Simulation summary

Mo2WNbSe8 in Pmm2, orthorhombic (ε_biax = -1.5% in the (010) plane) was studied in rev-vdW-DF2 (remark: doubtful), where its density of states N(E) averaged over approximately EF ± 0.4 eV equals 0.303 states/eV per atom. Within rev-vdW-DF2, Sn2OF2 in C2/m, monoclinic (ε_biax = +0.5% in the (001) plane) is found to have an E_strained − E_unstrained of -0.090 meV/atom and a direction-averaged in-plane stress σip (positive for tension) of 0.166 GPa. Mn2CdGeO6 in P-3m1, trigonal was studied in PET-OMat-S (machine-learned potential) (remark: doubtful: it relaxed to a cell whose proportions differ from the given one's by over 8%), where its volume equals 11.9 Å³ per atom. Within GGA-PBEsol, Zr4Al3C6 in P63/mmc is found to have a lattice parameter along the a axis of 3.332 Å, a unit-cell parameter c of 32.82 Å, a ρ of 5.449 g cm⁻³ and a mean nearest-neighbor separation of 2.162 Å. Within GGA-PBE, VNiSi in P-62m (on the lattice of VRuSi) is found to have a magnetization M of 0.28 μB/atom. Within PBE+D3, Sn2ZnMgO6 in R3, rhombohedral (ε_biax = +3.6% in the (0001) plane) is found to have a calculated energy gap of 1.21 eV. AlInO3 in R3c, rhombohedral (ε_biax = +3% in the (0001) plane) was studied in GGA-PBE, where its lattice parameter along the a axis equals 5.355 Å, its unit-cell parameter c equals 13.26 Å, its ρ equals 5.744 g cm⁻³, its mean nearest-neighbor separation equals 1.984 Å, its minimum distance from O to its nearest neighbors equals 1.939 Å and its distance from O to its farthest first-shell neighbor equals 2.327 Å. Within SevenNet-l3i5 (machine-learned potential), Zn2CuO3 in C2, monoclinic is found to have a bulk elastic modulus of 115 GPa.